Relaxed structures from a DFT study of these cases:
- MoO2Cl2 adsorbed on a full inhibitor layer of butanethiol (bound by BuSH → C4H9S* + ½ H2; 5.0 per nm²) on Mo(110), with half a layer of O in threefold hollows (2×1)
- the reaction MoO2Cl2 → MoO2Cl* + Cl* at a full inhibitor layer of butanethiol (bound by BuSH → C4H9S* + ½ H2; 5.0 per nm²) on Mo(110), with half a layer of O in threefold hollows (2×1)
- the reaction [C4H9S]* + MoO2Cl2 → Cl* + [C4H9S]MoO2Cl at a full inhibitor layer of butanethiol (bound by BuSH → C4H9S* + ½ H2; 5.0 per nm²) on Mo(110), with half a layer of O in threefold hollows (2×1)
- MoO2Cl2 adsorbed on a full inhibitor layer of butanethiol (bound by BuSH → C4H9S* + ½ H2; 5.0 per nm²), less one molecule per cell, on Mo(110), with half a layer of O in threefold hollows (2×1)
- the reaction [C4H9S]* + MoO2Cl2 → Cl* + [C4H9S]MoO2Cl at a full inhibitor layer of butanethiol (bound by BuSH → C4H9S* + ½ H2; 5.0 per nm²), less one molecule per cell, on Mo(110), with half a layer of O in threefold hollows (2×1)
- the reaction MoO2Cl2 → MoO2Cl* + Cl* at a full inhibitor layer of butanethiol (bound by BuSH → C4H9S* + ½ H2; 5.0 per nm²), less one molecule per cell, on Mo(110), with half a layer of O in threefold hollows (2×1)
- the reaction MoO2Cl2 → MoOCl2* + O* at a full inhibitor layer of butanethiol (bound by BuSH → C4H9S* + ½ H2; 5.0 per nm²), less one molecule per cell, on Mo(110), with half a layer of O in threefold hollows (2×1)

They can include metastable forms and reference structures, such as a clean host or a free molecule. Learned potentials proposed many of the starting structures, and made any amorphous part.

A slab (C28ClH63Mo104O13S7), relaxed in r2SCAN+rVV10 with the first 52 atoms held:
216
Lattice="13.7045 0 0 -5.4097 13.2607 0 0 0 30" pbc="T T F"
Mo 2.164 0.51 6
Mo 9.016 0.51 6
Mo -0.361 1.53 6
Mo 6.492 1.53 6
Mo 3.967 2.55 6
Mo 10.819 2.55 6
Mo 1.443 3.57 6
Mo 8.295 3.57 6
Mo -1.082 4.59 6
Mo 5.77 4.59 6
Mo 3.246 5.61 6
Mo 10.098 5.61 6
Mo 0.721 6.63 6
Mo 7.573 6.63 6
Mo -1.803 7.65 6
Mo 5.049 7.65 6
Mo 2.525 8.671 6
Mo 9.377 8.671 6
Mo 0 9.691 6
Mo 6.852 9.691 6
Mo -2.525 10.711 6
Mo 4.328 10.711 6
Mo 1.803 11.731 6
Mo 8.655 11.731 6
Mo -0.721 12.751 6
Mo 6.131 12.751 6
Mo 0 0 8.223
Mo 6.852 0 8.223
Mo 4.328 1.02 8.223
Mo 11.18 1.02 8.223
Mo 1.803 2.04 8.223
Mo 8.655 2.04 8.223
Mo -0.721 3.06 8.223
Mo 6.131 3.06 8.223
Mo 3.606 4.08 8.223
Mo 10.459 4.08 8.223
Mo 1.082 5.1 8.223
Mo 7.934 5.1 8.223
Mo -1.443 6.12 8.223
Mo 5.41 6.12 8.223
Mo 2.885 7.14 8.223
Mo 9.737 7.14 8.223
Mo 0.361 8.161 8.223
Mo 7.213 8.161 8.223
Mo -2.164 9.181 8.223
Mo 4.688 9.181 8.223
Mo 2.164 10.201 8.223
Mo 9.016 10.201 8.223
Mo -0.361 11.221 8.223
Mo 6.492 11.221 8.223
Mo -2.885 12.241 8.223
Mo 3.967 12.241 8.223
Mo 2.181 0.496 10.393
Mo -0.353 1.537 10.422
Mo 1.467 3.541 10.438
Mo 8.327 3.572 10.415
Mo 5.767 4.583 10.421
Mo 3.279 5.612 10.434
Mo 0.726 6.619 10.42
Mo 5.079 7.655 10.428
Mo 6.883 9.694 10.444
Mo 4.347 10.716 10.432
Mo 1.804 11.736 10.442
Mo 8.672 11.727 10.428
Mo -0.692 12.74 10.424
Mo 9.027 0.518 10.474
Mo 6.51 1.543 10.461
Mo 3.976 2.534 10.475
Mo 10.826 2.556 10.466
Mo -1.064 4.595 10.491
Mo 10.139 5.627 10.479
Mo 7.577 6.619 10.467
Mo -1.81 7.646 10.457
Mo 2.56 8.678 10.481
Mo 9.38 8.674 10.464
Mo 0.008 9.682 10.474
Mo -2.514 10.709 10.478
Mo 6.157 12.759 10.498
Mo 0.174 0.032 12.636
Mo 4.294 1.035 12.647
Mo 1.79 2.034 12.63
Mo 6.279 3.07 12.609
Mo 7.896 5.11 12.616
Mo 1.28 5.162 12.646
Mo 2.906 7.178 12.649
Mo 0.369 8.227 12.609
Mo 6.51 11.278 12.647
Mo -2.768 12.255 12.592
Mo 11.325 1.07 12.721
Mo 8.716 2.04 12.696
Mo -0.694 3.155 12.684
Mo 3.67 4.094 12.713
Mo 5.39 6.107 12.718
Mo 9.834 7.117 12.652
Mo -2.172 9.176 12.729
Mo 4.886 9.191 12.674
Mo 2.279 10.236 12.654
Mo -0.284 11.26 12.707
Mo 3.961 12.271 12.68
Mo 1.404 13.228 12.715
Mo 10.444 4.071 12.752
Mo -1.284 6.171 12.85
Mo 7.28 8.206 12.757
Mo 8.987 10.217 12.776
O 8.414 0.397 13.835
O 5.902 1.484 13.793
O 3.356 2.371 13.82
O 1 3.497 13.778
O 9.404 5.484 13.823
O 7.037 6.517 13.825
O 1.953 8.582 13.769
O -0.533 9.582 13.818
O -3.015 10.745 13.828
O 8.092 11.703 13.843
O 5.58 12.663 13.804
O -1.635 4.472 13.899
O 4.476 7.558 13.864
S 13.012 1.324 14.534
S 3.873 10.496 14.492
S 5.074 4.587 14.595
S -2.471 7.444 14.595
S 9.934 2.653 14.694
S 0.523 6.292 14.659
S 8.365 8.945 14.815
Cl 0.68 11.99 14.852
H 7.974 3.874 15.44
H 6.831 10.701 15.491
H 3.421 5.971 15.671
H 7.555 1.392 15.795
H 11.398 0.159 15.887
C 8.683 3.209 15.941
H 0.599 4.236 15.897
H 9.369 6.638 15.864
H 2.152 9.588 15.918
C 7.143 9.751 15.929
H 6.274 9.088 15.982
C 12.376 0.587 16.107
H -0.958 5.036 16.081
C 0.119 5.199 16.085
C 4.179 5.284 16.052
H 10.799 5.615 16.054
C 10.439 6.647 16.067
C 3.182 9.895 16.094
H 3.779 9.01 16.336
H 7.666 13.041 16.34
H 5.636 6.809 16.401
H 3.688 4.437 16.541
C 7.987 2.016 16.579
H 9.254 3.796 16.665
H 11.739 2.504 16.806
H 2.7 11.849 16.822
H 6.131 3.007 16.987
C 5.183 5.979 16.954
H 8.729 1.4 17.103
C 3.319 10.999 17.124
H 4.353 11.36 17.14
C 12.318 1.655 17.185
H 5.998 5.287 17.192
H -3.219 8.43 17.249
H 8.672 10.577 17.19
C 7.774 9.957 17.296
H -0.38 2.032 17.397
C 0.6 5.869 17.361
H 1.693 5.925 17.364
H 0.246 6.906 17.389
C -2.943 7.375 17.351
C 6.881 2.436 17.546
H -1.868 7.349 17.554
H 8.11 8.992 17.695
H 6.371 1.531 17.892
H 6.514 11.589 17.896
H 3.787 7.228 18.024
H 10.718 0.651 18.212
C 4.559 6.483 18.252
H 8.922 6.782 18.291
H 5.885 10.017 18.327
C 6.807 10.607 18.279
H 7.829 4.182 18.449
C 11.668 1.136 18.466
C 9.995 6.754 18.517
H 1.881 10.196 18.51
C 2.921 10.538 18.522
H 0.493 4.104 18.589
H -0.974 5.062 18.583
C 0.121 5.135 18.608
H 10.258 5.692 18.602
C 7.37 3.236 18.748
H 6.165 7.872 18.68
H 4.045 5.655 18.754
H 3.528 9.669 18.806
H 12.299 0.361 18.914
H 10.773 3.02 19.051
C 5.607 7.079 19.183
H 8.12 2.672 19.312
H 2.492 12.519 19.288
H 6.55 3.472 19.429
C 11.419 2.247 19.477
H 6.327 6.318 19.493
C 3.099 11.648 19.548
H 4.142 11.974 19.588
C 7.397 10.746 19.675
H 8.322 11.328 19.654
H 12.354 2.726 19.776
C 10.267 7.463 19.836
H 10.005 8.522 19.768
C 0.566 5.826 19.889
H 1.656 5.876 19.947
H 0.19 6.852 19.927
H -2.379 7.402 20.101
H 5.157 7.505 20.083
H 7.633 9.766 20.097
H 10.933 1.866 20.377
H 6.704 11.244 20.356
H 2.811 11.324 20.55
H 9.691 7.025 20.653
H 0.206 5.305 20.777
